Pd2InSn (P4/mmm) by r²SCAN → crystal density 10.32 g cm⁻³, avg. NN distance rNN 2.844 angstrom, a-axis lattice constant 3.308 angstrom, unit-cell edge length c 6.562 angstrom, mean distance d_avg of the 8 nearest atoms from the Sn site 2.883 angstrom
RuGe (Pm-3m) by HSEsol → volume per atom 13.1 Å³ per atom